Simulation summary

According to r2SCAN+U+rVV10, NpNiCl6 (P-31m) has a shortest Ni–Cl bond length of 2.43 Å and a shortest Np–Cl bond length of 2.61 Å.
According to DFT (r2SCAN), Hf3NiRh2Ga2Al (Amm2) has a shortest Ni–Al bond length of 2.45 Å, a shortest Ni–Ga bond length of 2.47 Å, a shortest Rh–Al bond length of 2.69 Å and a shortest Hf–Rh bond length of 2.73 Å.
At the r2SCAN+U level, Fe2MgCuBa2F14 (C2/c) shows a shortest Cu–F bond length of 1.91 Å, a shortest Fe–F bond length of 1.91 Å, a shortest Mg–F bond length of 2.06 Å and a shortest Ba–F bond length of 2.65 Å.
At the DFT (r2SCAN) level, LiNaNH (Pnma) shows a shortest N–H bond length of 1.02 Å, a shortest Li–N bond length of 1.96 Å and a shortest Na–N bond length of 2.40 Å.
According to DFT (r2SCAN), Zn6Cu6Sr (Immm) has a shortest Cu–Cu bond length of 2.44 Å, a shortest Cu–Zn bond length of 2.51 Å, a shortest Zn–Zn bond length of 2.59 Å and a shortest Sr–Zn bond length of 3.05 Å.
According to DFT (r2SCAN), Al7Cu2Y3 (R-3m) has a shortest Cu–Al bond length of 2.51 Å, a shortest Al–Al bond length of 2.69 Å, a shortest Y–Cu bond length of 3.16 Å and a shortest Y–Al bond length of 3.18 Å.
According to DFT (r2SCAN), Co2MgLa2 (P4/mbm) has a shortest Co–Co bond length of 2.27 Å, a shortest La–Co bond length of 3.03 Å and a shortest Mg–Co bond length of 3.21 Å.
At the DFT (r2SCAN) level, N2H7Zn4P3O12 (P-1) shows a shortest N–H bond length of 1.02 Å, a shortest P–O bond length of 1.52 Å and a shortest Zn–O bond length of 1.90 Å.
At the DFT (r2SCAN) level, La4SrSi3O13 (P63) shows a shortest Si–O bond length of 1.62 Å, a shortest La–O bond length of 2.32 Å and a shortest Sr–O bond length of 2.53 Å.
At the DFT (r2SCAN) level, YZnAl3 (I4mm) shows a shortest Zn–Al bond length of 2.39 Å and a shortest Y–Al bond length of 3.16 Å.
At the DFT (r2SCAN) level, Al2La3 (Immm) shows a shortest Al–Al bond length of 2.67 Å, a shortest La–La bond length of 3.11 Å and a shortest La–Al bond length of 3.26 Å.
According to r2SCAN+rVV10, In4GeSb2Te (I-42m) has a shortest In–Ge bond length of 2.61 Å, a shortest In–Sb bond length of 2.82 Å and a shortest In–Te bond length of 2.94 Å.
According to DFT (r2SCAN), ZnMg2SrGe (I4mm) has a shortest Zn–Ge bond length of 2.51 Å, a shortest Mg–Ge bond length of 2.77 Å and a shortest Sr–Ge bond length of 3.36 Å.
According to r2SCAN+rVV10, CeLiCl5 (C2/c) has a shortest Li–Cl bond length of 2.36 Å and a shortest Ce–Cl bond length of 2.59 Å.
At the DFT (r2SCAN) level, PbCaNa2O4 (P2/m) shows a shortest Pb–O bond length of 2.14 Å, a shortest Ca–O bond length of 2.34 Å and a shortest Na–O bond length of 2.39 Å.
At the r2SCAN+rVV10 level, BiY2Cs3Te6 (C2/m) shows a shortest Y–Te bond length of 3.11 Å, a shortest Bi–Te bond length of 3.15 Å and a shortest Cs–Te bond length of 3.76 Å.
At the DFT (r2SCAN) level, Ni3SiB (C2/m) shows a shortest B–B bond length of 1.81 Å, a shortest Ni–B bond length of 2.01 Å and a shortest Ni–Si bond length of 2.23 Å.
At the r2SCAN+rVV10 level, Ac3SbS6 (Cmc21) shows a shortest Sb–S bond length of 2.48 Å and a shortest Ac–S bond length of 2.91 Å.
At the r2SCAN+rVV10 level, cubic MoF6 shows a shortest Mo–F bond length of 1.83 Å.
According to DFT (r2SCAN), Ga3Ag4Mg (C2/m) has a shortest Ag–Ga bond length of 2.75 Å and a shortest Mg–Ag bond length of 2.83 Å.
According to DFT (r2SCAN), CoFe3Sc2 (R-3m) has a shortest Fe–Co bond length of 2.47 Å and a shortest Sc–Fe bond length of 2.89 Å.
According to r2SCAN+rVV10, Sm2Nd2NICl4 (C2/m) has a shortest Nd–N bond length of 2.43 Å, a shortest Sm–N bond length of 2.51 Å, a shortest Sm–Cl bond length of 2.79 Å and a shortest Sm–I bond length of 3.21 Å.
According to DFT (r2SCAN), Ga2Ni4YLa2 (C2/m) has a shortest Ni–Ga bond length of 2.40 Å, a shortest Y–Ni bond length of 2.80 Å and a shortest La–Ni bond length of 2.82 Å.
At the r2SCAN+rVV10 level, PtFr2O2 (I4/mmm) shows a shortest Pt–O bond length of 1.84 Å and a shortest Fr–O bond length of 3.10 Å.
According to DFT (r2SCAN), Li3NaGeO4 (I41/a) has a shortest Ge–O bond length of 1.75 Å, a shortest Li–O bond length of 1.85 Å and a shortest Na–O bond length of 2.43 Å.
According to r2SCAN+rVV10, C12H15NOS (P-1) has a shortest H–N bond length of 1.03 Å, a shortest C–H bond length of 1.08 Å, a shortest C–O bond length of 1.25 Å, a shortest C–N bond length of 1.35 Å, a shortest C–C bond length of 1.38 Å and a shortest C–S bond length of 1.76 Å.
At the r2SCAN+rVV10 level, Cs2TcCl4F2 (C2/m) shows a shortest Tc–F bond length of 1.94 Å, a shortest Tc–Cl bond length of 2.37 Å and a shortest Cs–F bond length of 2.98 Å.
According to DFT (r2SCAN), InPt4La (Cmmm) has a shortest Pt–In bond length of 2.72 Å, a shortest Pt–Pt bond length of 2.74 Å and a shortest La–Pt bond length of 3.04 Å.
At the DFT (r2SCAN) level, Hf2Rh3Pd3 (Pmmm) shows a shortest Hf–Rh bond length of 2.75 Å, a shortest Pd–Pd bond length of 2.77 Å and a shortest Rh–Pd bond length of 2.77 Å.
According to DFT (r2SCAN), Tl6Sc5 (Immm) has a shortest Sc–Tl bond length of 3.02 Å.
According to r2SCAN+rVV10, MgCaSbI (R-3m) has a shortest Mg–Sb bond length of 2.82 Å and a shortest Ca–I bond length of 3.15 Å.
At the r2SCAN+rVV10 level, C28H34CoN4O12 (P-1) shows a shortest H–O bond length of 0.97 Å, a shortest N–H bond length of 1.01 Å, a shortest H–C bond length of 1.08 Å, a shortest C–O bond length of 1.24 Å, a shortest N–C bond length of 1.33 Å and a shortest C–C bond length of 1.38 Å.